Calculated properties

Q: What does ωB97M-V/SMD//B3LYP-D4 give for Si–Cl bond rupture by F⁻(aq) in the post-halogen-etch silicon model cluster Si(SiH₃)₃–Cl (associative path, 1 extra explicit water, 1 M etchant) (remark: this method missed its lab check; no saddle was found, so a constrained structure stands in for it; with so few waters the separated reactants lie too high, so the etchant seems too reactive)?
A: The Gibbs free energy of the first transition state (Si-F bond formation) relative to the separated reactants at 25 °C is 22.3 kJ/mol and the G(TS2) − G(separated reactants) for the Si–Cl bond-breaking step at 25 °C is -66.8 kJ/mol.

Q: What does LC-ωPBE-D3(BJ)/SMD//B3LYP-D4 give for the aqueous cleavage of the Si-O bond of Si(OH)3-OH by H2PO4⁻ (3 further explicit waters, etchant at 1 mol/L, associative path) (remark: this method missed its lab check)?
A: The Gibbs free energy of the first transition state (Si-O bond formation) relative to the separated reactants at 25 °C is 39.2 kJ/mol, the Gibbs energy change from the separated reactants to the first intermediate (adduct) at 25 °C is 36.8 kJ/mol, the relative Gibbs energy of TS2 (2 H transfers, 25 °C, separated reactants = 0) is 54.4 kJ/mol, the Gibbs free energy of the second intermediate (adduct) relative to the separated reactants at 25 °C is 47.0 kJ/mol and the Gibbs free energy of the third intermediate (adduct) relative to the separated reactants at 25 °C is 45.2 kJ/mol.

Task: estimate the r2SCAN-D4/SMD//B3LYP-D4 result for the aqueous-phase reaction of OH⁻ with Si(SiH₃)F₂-SiH₃ (Si cluster model) that breaks the Si-Si bond (no extra explicit waters, [etchant] = 1 mol/L, by an associative mechanism) (remark: this method missed its lab check; no saddle was found, so a constrained structure stands in for it; with so few waters the separated reactants lie too high, so the etchant seems too reactive).
Answer: Gibbs free energy of the first transition state (Si-O bond formation) relative to the separated reactants at 25 °C 16.1 kJ/mol

Task: estimate the DLPNO-CCSD(T)/CBS//B3LYP-D4 plus ωB97M-V/SMD solvation result for the GeF₃-NH₂ + H2O reaction (aq, Ge–N cleavage, cluster model of oxidized Ge nitride surface) (associative route in pure H₂O, 3 explicit waters in addition to the reactants) (remark: this method missed its lab check; no saddle was found, so a constrained structure stands in for it).
Answer: Gibbs free energy of the first transition state (Ge-O bond formation) relative to the separated reactants at 25 °C 29.7 kJ/mol

Task: estimate the ωB97M-V/SMD//B3LYP-D4 result for Si–N bond cleavage in Si(NH₂)F₂-NHSiH₃ (a silicon nitride cluster model) by OH⁻ with N(CH₃)₄⁺ in aqueous solution (explicit solvation by 3 extra waters, 1 molar etchant in preassociated form, associative channel) (remark: this method missed its lab check; the vibrations don't confirm a saddle).
Answer: first transition-state free energy with respect to infinitely separated reactants (silicon–oxygen bond formation and hydrogen transfer, 25 °C) 36.7 kJ/mol

Q: What does LC-ωPBE-D3(BJ)/SMD//B3LYP-D4 give for the aqueous cleavage of the Y-O bond of Y(OH)F(H2O)-OY(OH)2(H2O) (a cluster model of Y2O3) by HF (3 further explicit waters, etchant at 1 mol/L, a path on which the metal first binds the new group) (remark: this method missed its lab check; includes the metal's uptake of water; the metal may hold too few waters; forms with a further bridge, which can be much lower, were left out)?
A: The Gibbs free energy of the first transition state (Y-F bond formation) relative to the separated reactants at 25 °C is -83.9 kJ/mol, the ΔG(INT) relative to isolated reactants (bond unbroken, new metal-bound group other than H₂O, T = 25 °C) is -124.0 kJ/mol, the G(TS2) − G(separated reactants) for the Y–O bond-breaking step at 25 °C is -94.1 kJ/mol and the ΔG of the product complex vs. separated reactants (25 °C) is -99.8 kJ/mol.

Q: What does PBE0-D3(BJ)/SMD//B3LYP-D4 give for Si-Si bond cleavage in SiF₃-Si(OH)₃ (a cluster model of silicon) by F⁻ in aqueous solution (3 extra explicit H2O, [etchant] = 1 M, associative pathway) (remark: this method missed its lab check)?
A: The Gibbs free energy of the first transition state (Si-F bond formation) relative to the separated reactants at 25 °C is 2.2 kJ/mol, the Gibbs energy change from the separated reactants to the first intermediate (adduct) at 25 °C is -33.1 kJ/mol, the Gibbs energy change from the separated reactants to transition state 2 (formation of the Si–O bond accompanied by hydrogen transfer) at 25 °C is 37.2 kJ/mol, the Gibbs free energy of the second intermediate (adduct) relative to the separated reactants at 25 °C is 35.2 kJ/mol, the ΔG_rel(TS3) vs. separated reactants, Si-Si dissociation, 25 °C is 74.8 kJ/mol and the ΔG(INT3) vs. separated reactants (bond broken, new group on the center, 25 °C) is 46.0 kJ/mol.

Q: What does ωB97M-V/C-PCM//B3LYP-D4 give for the aqueous oxidation of the Al-P bond of Al(OH)2(H2O)-PH2 (a cluster model of AlP) by Br2 (3 further explicit waters, etchant at 1 mol/L, multistep oxidation) (remark: this method missed its lab check; no saddle was found, so a constrained structure stands in for it; in ωB97M-V/SMD it lies below a neighboring minimum, so is no barrier from that side; includes the metal's uptake of water; the metal may hold too few waters)?
A: The G_rel(TS1), separated-reactant reference, P–Br formation and Br–Br cleavage, 25 °C is -5.2 kJ/mol and the G(TS2) − G(separated reactants) for the Al–P bond-breaking step at 25 °C is -206.3 kJ/mol.

Q: What does PBE0-D3(BJ)/SMD//B3LYP-D4 give for the aqueous cleavage of the Si-O bond of Si-OH at a corner of the cage Si4O6, whose other corners bear H (a cluster model of SiO2) by HF2⁻ (3 further explicit waters, etchant at 1 mol/L, associative path) (remark: this method missed its lab check)?
A: The Gibbs free energy of the first transition state (Si-F bond formation) relative to the separated reactants at 25 °C is 36.2 kJ/mol, the G_rel of TS2 (Si–F forming, 3 × H transfer, 25 °C, zero at isolated reactants) is 37.6 kJ/mol, the Gibbs free energy of the second intermediate (adduct) relative to the separated reactants at 25 °C is -14.0 kJ/mol and the G(TS3, Si-O breaking) − ΣG(isolated reactants) at 25 °C is 12.1 kJ/mol.

Task: estimate the PBE0-D3(BJ)/SMD//B3LYP-D4 result for the aqueous cleavage of the Ti-N bond of Ti(OH)3-NH2 (a cluster model of the oxidised surface of a nitride of Ti) by HCl (3 further explicit waters, etchant at 1 mol/L, its parts already together, a path on which the metal first binds the new group) (remark: this method missed its lab check; includes the metal's uptake of water; the metal may hold too few waters).
Answer: Gibbs free energy of the first transition state (Ti-Cl bond formation) relative to the separated reactants at 25 °C -25.2 kJ/mol, ΔG(INT) relative to isolated reactants (bond unbroken, new metal-bound group other than H₂O, T = 25 °C) -35.2 kJ/mol and G(TS2) − G(separated reactants) for the Ti–N bond-breaking step at 25 °C -1.4 kJ/mol

Q: What does ωB97M-V/C-PCM//B3LYP-D4 give for the breaking of the Si-N bond of the SiN_x model cluster Si(NH₂)F₂-NH₂ by the HF/H₃O⁺ pair in water (explicit solvation by 3 extra waters, 1 molar etchant in preassociated form, associative channel) (remark: this method missed its lab check)?
A: The first transition-state free energy with respect to infinitely separated reactants (silicon–fluorine bond formation and hydrogen transfer, 25 °C) is 8.9 kJ/mol.

Task: estimate the PBE0-D3(BJ)/SMD//B3LYP-D4 result for the aqueous cleavage of the Si-N bond of Si(OH)3-NHSi(OH)3 (a cluster model of silicon nitride) by HF with H3PO4 (3 further explicit waters, etchant at 1 mol/L, its parts already together, associative path) (remark: this method missed its lab check; in ωB97M-V/SMD it lies below a neighboring minimum, so is no barrier from that side).
Answer: ΔG‡(TS1) relative to separated reactants (Si–F formation + 2 H transfers, 25 °C) 24.9 kJ/mol

Task: estimate the PBE0-D3(BJ)/SMD//B3LYP-D4 result for the aqueous cleavage of the Si-O bond of Si(OH)3-OAl(OH)3⁻ (a cluster model of a silicate of Al) by water (helped by H3PO4) (3 extra explicit H2O, [etchant] = 1 M, associative pathway) (remark: this method missed its lab check; in ωB97M-V/SMD it lies below a neighboring minimum, so is no barrier from that side; includes the metal's uptake of water; the metal may hold too few waters; forms with a further bridge, which can be much lower, were left out).
Answer: first transition-state free energy with respect to infinitely separated reactants (silicon–oxygen bond formation and hydrogen transfer, 25 °C) 47.6 kJ/mol and Gibbs energy ΔG of transition state 2 (transfer of hydrogen) relative to the infinitely separated reactants at 25 °C 41.0 kJ/mol

Q: What does ωB97M-V/SMD//B3LYP-D4 give for H₃PO₄-mediated Si–O bond cleavage of Si(OH)₃-OH in water (associative path, 1 extra explicit water, 1 M etchant) (remark: this method missed its lab check; in ωB97M-V/SMD it lies below a neighboring minimum, so is no barrier from that side)?
A: The first transition-state free energy with respect to infinitely separated reactants (silicon–oxygen bond formation and hydrogen transfer, 25 °C) is 48.9 kJ/mol.

Task: estimate the ωB97M-V/C-PCM//B3LYP-D4 result for cleavage of B-O in BF₂-OSi(OH)₃ (cluster model for borosilicate glass) by OH⁻/N(CH₃)₄⁺ in aqueous media (explicit solvation by 3 extra waters, 1 molar etchant in preassociated form, associative channel) (remark: this method missed its lab check; no saddle was found, so a constrained structure stands in for it; in ωB97M-V/SMD it lies below a neighboring minimum, so is no barrier from that side).
Answer: ΔG‡(TS1) relative to separated reactants (B–O formation + 2 H transfers, 25 °C) -36.4 kJ/mol

Q: What does r2SCAN-D4/SMD//B3LYP-D4 give for the breaking of the Hf-O bond in a cluster model of HfO₂, Hf(OH)₂F-OHf(OH)₃, on reaction with H₃PO₄ in the aqueous phase (explicit solvation by 3 further H2O, 1 mol dm⁻³ etchant, mechanism in which the metal first coordinates the new ligand) (remark: this method missed its lab check; includes the metal's uptake of water; the metal may hold too few waters; forms with a further bridge, which can be much lower, were left out)?
A: The Gibbs free energy of the first transition state (Hf-O bond formation) relative to the separated reactants at 25 °C is -103.2 kJ/mol, the free energy of intermediate 1 (bond not yet cleaved, new ligand other than water bound to the metal) at 25 °C with respect to the separated reactants is -155.1 kJ/mol, the Gibbs energy ΔG of transition state 2 (transfer of hydrogen) relative to the infinitely separated reactants at 25 °C is -142.6 kJ/mol, the Gibbs free energy of the second intermediate (bond intact, new non-water ligand on the metal) relative to the separated reactants at 25 °C is -148.7 kJ/mol and the G(TS3, Hf-O breaking) − ΣG(isolated reactants) at 25 °C is -111.7 kJ/mol.

Q: What does PBE0-D3(BJ)/SMD//B3LYP-D4 give for the aqueous cleavage of the Sn-N bond of Sn(OH)3-NHSn(OH)3 (a cluster model of the oxidised surface of a nitride of Sn) by F⁻ (3 further explicit waters, etchant at 1 mol/L, a path on which the metal first binds the new group) (remark: this method missed its lab check; includes the metal's uptake of water; the metal may hold too few waters; forms with a further bridge, which can be much lower, were left out)?
A: The first transition-state free energy with respect to infinitely separated reactants (tin–fluorine bond formation and hydrogen transfer, 25 °C) is -56.3 kJ/mol.

Q: What does ωB97M-V/SMD//B3LYP-D4 give for the aqueous cleavage of the Ge-Ge bond of Ge(GeH3)(OH)F-GeH3 (a cluster model of germanium) by HF2⁻ (3 further explicit waters, etchant at 1 mol/L, associative path) (remark: this method missed its lab check; the vibrations don't confirm a saddle)?
A: The ΔG‡(TS1) relative to separated reactants (Ge–F formation + 2 H transfers, 25 °C) is 36.5 kJ/mol.

Task: estimate the PBE0-D3(BJ)/SMD//B3LYP-D4 result for the aqueous cleavage of the Hf-N bond of Hf(NH2)3-NHHf(NH2)3 (a cluster model of a nitrogen-rich nitride of Hf) by H2O2 (keeping its O-O bond) (explicit solvation by 3 further H2O, 1 mol dm⁻³ etchant, mechanism in which the metal first coordinates the new ligand) (remark: this method missed its lab check; in ωB97M-V/SMD it lies below a neighboring minimum, so is no barrier from that side; includes the metal's uptake of water; the metal may hold too few waters; forms with a further bridge, which can be much lower, were left out).
Answer: Gibbs free energy of the first transition state (Hf-O bond formation) relative to the separated reactants at 25 °C -321.7 kJ/mol

Task: estimate the r2SCAN-D4/SMD//B3LYP-D4 result for oxidation of the Ge-Ge bond of cluster-model germanium, Ge(GeH₃)₂(OH)-GeH₃, by peracetic acid (PAA) with added HF in water (3 more explicit waters, c(etchant) = 1 mol/L, etchant preassembled, oxidation in multiple steps) (remark: this method missed its lab check; no saddle was found, so a constrained structure stands in for it).
Answer: first transition-state free energy with respect to infinitely separated reactants (germanium–oxygen bond formation and hydrogen transfer, 25 °C) 55.5 kJ/mol

Q: What does LC-ωPBE-D3(BJ)/SMD//B3LYP-D4 give for the aqueous cleavage of the Si-H bond of Si-H at a corner of a ten-atom cage cut from silicon and capped with H, as on a (111) face (a cluster model of silicon) by water (helped by H3PO4) (3 extra explicit H2O, [etchant] = 1 M, associative pathway) (remark: this method missed its lab check; in ωB97M-V/SMD it lies below a neighboring minimum, so is no barrier from that side)?
A: The first transition-state free energy with respect to infinitely separated reactants (silicon–oxygen bond formation and hydrogen transfer, 25 °C) is 151.5 kJ/mol.

Q: What does PBE0-D3(BJ)/SMD//B3LYP-D4 give for oxalic-acid-induced cleavage of the Zn-O bond in the Zn(OH)(H₂O)₂-OSn(OH)₃ cluster model of an In, Ga, Zn or Sn oxide (e.g. IGZO or ITO), in aqueous solution (explicit solvation by 3 further H2O, 1 mol dm⁻³ etchant, mechanism in which the metal first coordinates the new ligand) (remark: this method missed its lab check; includes the metal's uptake of water; the metal may hold too few waters; forms with a further bridge, which can be much lower, were left out)?
A: The Gibbs free energy of the first transition state (Zn-O bond formation) relative to the separated reactants at 25 °C is -121.5 kJ/mol, the Gibbs free energy of TS2 (Zn–O bond formation) relative to the separated reactants at 25 °C is -128.1 kJ/mol and the G(TS3, Zn-O breaking) − ΣG(isolated reactants) at 25 °C is -125.8 kJ/mol.

Q: What does r2SCAN-D4/SMD//B3LYP-D4 give for the aqueous cleavage of the Si-N bond of SiF3-NHSiH3 (a cluster model of silicon nitride) by H3PO4 (2 further explicit waters, etchant at 1 mol/L, associative path) (remark: this method missed its lab check; in ωB97M-V/SMD it lies below a neighboring minimum, so is no barrier from that side)?
A: The Gibbs free energy of the first transition state (Si-O bond formation) relative to the separated reactants at 25 °C is 26.0 kJ/mol.

Task: estimate the ωB97M-V/SMD//B3LYP-D4 result for the aqueous oxidation of the Ge-Sn bond of GeF3-SnH3 (a cluster model of GeSn) by HO2⁻ (3 further explicit waters, etchant at 1 mol/L, multistep oxidation) (remark: this method missed its lab check; no saddle was found, so a constrained structure stands in for it; in ωB97M-V/SMD it lies below a neighboring minimum, so is no barrier from that side).
Answer: Gibbs free energy of the first transition state (Ge-O bond formation) relative to the separated reactants at 25 °C 50.8 kJ/mol

Task: estimate the PBE0-D3(BJ)/SMD//B3LYP-D4 result for the aqueous-phase hydrolysis of the Ge-O linkage by H₃O⁺ in the GeH(SiH₃)₂-OH cluster representing SiGe (3 extra explicit H2O, [etchant] = 1 M, associative pathway) (remark: this method missed its lab check; in ωB97M-V/SMD it lies below a neighboring minimum, so is no barrier from that side).
Answer: first transition-state free energy with respect to infinitely separated reactants (germanium–oxygen bond formation and hydrogen transfer, 25 °C) 22.2 kJ/mol

Task: estimate the r2SCAN-D4/SMD//B3LYP-D4 result for the Si–H bond of the cluster SiH₂(NH₂)–H (hydrogen-rich nitride/polysilazane model) oxidized by aqueous H₂O₂ (reactants plus 3 explicit H2O, etchant conc. 1 M, multistep oxidative route) (remark: this method missed its lab check; no saddle was found, so a constrained structure stands in for it).
Answer: Gibbs free energy of the first transition state (Si-O bond formation) relative to the separated reactants at 25 °C 59.3 kJ/mol

Q: What does ωB97M-V/C-PCM//B3LYP-D4 give for the reaction of the F⁻ anion with TaO(OH)₂–OTaO(OH)₂ (model compound for Ta₂O₅) that cleaves the Ta–O linkage in water (1 more explicit water molecule(s), etchant 1 M, mechanism in which the metal first takes up the new group) (remark: this method missed its lab check; in ωB97M-V/SMD it lies below a neighboring minimum, so is no barrier from that side; includes the metal's uptake of water; the metal may hold too few waters; with so few waters the separated reactants lie too high, so the etchant seems too reactive; forms with a further bridge, which can be much lower, were left out)?
A: The Gibbs free energy of the first transition state (Ta-F bond formation) relative to the separated reactants at 25 °C is -71.9 kJ/mol.